Computed values

1. FeSi-type OsSi: r2SCAN meta-GGA elastic constant (C11) 268 GPa, elastic constant (C12) 202 GPa, elastic constant (C44) 166 GPa
2. HgCs$_{2}$B$_{9}$Se$_{9}$ in P-1, #2: r2SCAN meta-GGA elastic constant (C45) -1.3 GPa, elastic constant (C46) -1.5 GPa, elastic constant (C56) 1.4 GPa
3. VNi$_{2}$Te$_{3}$ in P2$_{1}$/m, #11: r2SCAN+rVV10 elastic constant (C44) 34.3 GPa, elastic constant (C55) 20.2 GPa, elastic constant (C66) 17.1 GPa, elastic constant (C15) 4.5 GPa, elastic constant (C25) 3.4 GPa, elastic constant (C35) 23.6 GPa
4. Ir$_{2}$Zr in I4$_{1}$/amd, #141: r2SCAN meta-GGA elastic constant (C11) 397 GPa, elastic constant (C12) 190 GPa, elastic constant (C13) 175 GPa, elastic constant (C33) 379 GPa, elastic constant (C44) 115 GPa, elastic constant (C66) 171 GPa
5. Co$_{4}$GdB$_{4}$ in P4$_{2}$/nmc, #137: r2SCAN meta-GGA elastic constant (C11) 401 GPa, elastic constant (C12) 182 GPa, elastic constant (C13) 121 GPa, elastic constant (C33) 477 GPa, elastic constant (C44) 78.4 GPa, elastic constant (C66) 159 GPa
6. Ag2MgGeSe4 in I-4: r2SCAN+rVV10 elastic constant (C16) 0.6 GPa
7. B$_{2}$S$_{2}$O$_{9}$ in C2, #5: r2SCAN+rVV10 elastic constant (C46) -11.9 GPa
8. TaB$_{2}$ in I4$_{1}$/amd, #141: r2SCAN meta-GGA elastic constant (C11) 546 GPa, elastic constant (C12) 211 GPa, elastic constant (C13) 182 GPa, elastic constant (C33) 647 GPa, elastic constant (C44) 213 GPa, elastic constant (C66) 238 GPa
9. Ba4Te3Se in Cmmm: r2SCAN+rVV10 elastic constant (C11) 59.1 GPa, elastic constant (C12) 9.9 GPa, elastic constant (C13) 33.4 GPa, elastic constant (C22) 82.6 GPa, elastic constant (C23) 10.1 GPa, elastic constant (C33) 58.7 GPa
10. In$_{2}$CuSe$_{2}$S$_{2}$ in C2, #5: r2SCAN+rVV10 elastic constant (C46) 0.7 GPa
11. SnNa$_{2}$K$_{3}$As$_{3}$ in Cmce, #64: r2SCAN+rVV10 elastic constant (C44) 11.9 GPa, elastic constant (C55) 9.2 GPa, elastic constant (C66) 20.6 GPa
12. RhCrO$_{4}$ in Cmmm, #65: r2SCAN+U elastic constant (C11) 544 GPa, elastic constant (C12) 34.1 GPa, elastic constant (C13) 143 GPa, elastic constant (C22) 464 GPa, elastic constant (C23) 181 GPa, elastic constant (C33) 492 GPa
13. C$_{18}$H$_{28}$N$_{4}$O$_{8}$ in P-1, #2: r2SCAN+rVV10 elastic constant (C24) 5.1 GPa, elastic constant (C25) -4.4 GPa, elastic constant (C26) -2.9 GPa, elastic constant (C34) 4.5 GPa, elastic constant (C35) 1.7 GPa, elastic constant (C36) -3.4 GPa
14. Sn$_{2}$Mg$_{3}$Ba in C2/m, #12: r2SCAN meta-GGA elastic constant (C46) 5.0 GPa
15. La3Ni4Si4 in Immm: r2SCAN meta-GGA elastic constant (C11) 177 GPa, elastic constant (C12) 72.9 GPa, elastic constant (C13) 82.5 GPa, elastic constant (C22) 157 GPa, elastic constant (C23) 81.6 GPa, elastic constant (C33) 179 GPa
16. PdGeTe in Pca2$_{1}$, #29: r2SCAN meta-GGA elastic constant (C11) 183 GPa, elastic constant (C12) 58.9 GPa, elastic constant (C13) 50.2 GPa, elastic constant (C22) 168 GPa, elastic constant (C23) 47.9 GPa, elastic constant (C33) 189 GPa